{"compound": "the reaction C6H6* + O* → cyclo[CCHCHCHCHCH]* + OH* on Ir(100)", "method": "rev-vdW-DF2", "remark": "not checked against measurements", "reaction energy with each species adsorbed separately [eV]": 0.63}
{"compound": "the reaction NH* → H* + N* on Rh(211) precovered with 9.4 NH per nm²", "system": "1.07 nm² cell", "method": "r2SCAN+rVV10//rev-vdW-DF2", "remark": "not checked against measurements; the layer rearranges into a higher form than its reference, and a lower one may exist; the slab's lower magnetic state isn't used", "reaction energy with each species adsorbed separately [eV]": 0.09}